1. Fm-3m Pt(110) on Fm-3m HfO2(110), fit 4: r2SCAN+rVV10 with HSE06 band edges (remark: this method failed a lab check: a barrier's change between two metals on one substrate) electron Schottky barrier 2.65 eV, hole Schottky barrier 2.78 eV [experimental value: Pt on HfO2: Schottky barrier for electrons = 3.3 eV (film, from band gap minus valence band offset, XPS), Schottky barrier for holes = 2.8 eV (film, 298 K, insulator valence band top to Pt Fermi level, XPS valence band spectra)]
2. Ag(001)/Li₃PO₄(110) interface: r2SCAN+rVV10 with HSE06 band edges electron Schottky barrier 4.61 eV
3. I-4 ZnIn2Se4(100) on Fd-3m Si(100): r2SCAN+rVV10 shortest distance across the interface 2.29 Å, interfacial dipole shift 0.760 eV
4. cubic CdSe(110) on CdZnTe₂(100) [zincblende (110)], lattice match 3: r2SCAN+rVV10 interface separation energy 0.296 J m-2, shortest distance across the interface 2.67 Å, interfacial dipole shift 0.128 eV